## Ba2YbAg5S6 [C2/m, No. 12]
hybrid DFT (HSE06) results
calculated direct band gap: 0.95 eV

## In3Te3I [Pnma, No. 62]
hybrid DFT (HSE06) results
calculated direct band gap: 2.01 eV
calculated fundamental gap including spin–orbit effects: 1.83 eV
calculated SOC-corrected minimum direct gap: 1.92 eV

## Cd2ScPaO6 [R3]
DFT (r2SCAN) results
calculated direct band gap: 3.30 eV
calculated fundamental gap including spin–orbit effects: 3.07 eV

## BaAgI3 [C2/m, No. 12]
hybrid DFT (HSE06) results
calculated direct band gap: 3.79 eV
calculated fundamental gap including spin–orbit effects: 3.56 eV
calculated SOC-corrected minimum direct gap: 3.56 eV

## InGaS2 [I4/mcm, No. 140]
hybrid DFT (HSE06) results
calculated direct band gap: 0.58 eV
calculated fundamental gap including spin–orbit effects: 0.45 eV
calculated SOC-corrected minimum direct gap: 0.56 eV

## Na3NbBr7 [Cm, No. 8]
hybrid DFT (HSE06) results
calculated direct band gap: 1.64 eV

## C12H18CdN2O6 [C2/c]
hybrid DFT (HSE06) results
calculated direct band gap: 4.04 eV
calculated fundamental gap including spin–orbit effects: 4.04 eV

## Fe4(OH)12·H2O [P1, No. 1]
r2SCAN+U results
calculated direct band gap: 3.03 eV

## La2Al2GeS8 [Cmc2_1, No. 36]
DFT (r2SCAN) results
calculated direct band gap: 2.27 eV

## Rb2OsBrCl6 [P-1]
hybrid DFT (HSE06) results
calculated direct band gap: 0.89 eV

## CsCN7 [P2_12_12_1, No. 19]
hybrid DFT (HSE06) results
calculated direct band gap: 4.79 eV
calculated fundamental gap including spin–orbit effects: 4.59 eV

## Mg2Ga2Te5 [P-3m1, No. 164]
r2SCAN+rVV10 results
calculated direct band gap: 0.44 eV
calculated fundamental gap including spin–orbit effects: 0.20 eV

## RbLuBeS3 [Cmcm, No. 63]
hybrid DFT (HSE06) results
calculated direct band gap: 3.68 eV
calculated fundamental gap including spin–orbit effects: 3.60 eV

## SnV3S6 [P6_3/mcm, No. 193]
hybrid DFT (HSE06) results
calculated direct band gap: 0.51 eV

## In2GaPuBr6 [R3, No. 146]
hybrid DFT (HSE06) results
calculated direct band gap: 2.69 eV

## 15R-ZnS
hybrid DFT (HSE06) results
calculated direct band gap: 3.43 eV
calculated fundamental gap including spin–orbit effects: 3.41 eV
experimental value: ZnS (sphalerite, F-43m): band gap 3.6 eV (at Γ), band gap 3.6 eV